Computed values

LDA predicts that Ta2NbCN2 [Imm2] (remark: doubtful: it includes the strain energy of another functional's geometry) has a formation energy of -1.13 eV per atom.